Calculated properties

Compound, Functional, Ta-C bond length of the adsorbed species [angstrom]
Ta(CH3NCH2)(N(CH3)2) adsorbed on Si-terminated TaSi2(10-12), rev-vdW-DF2, 2.71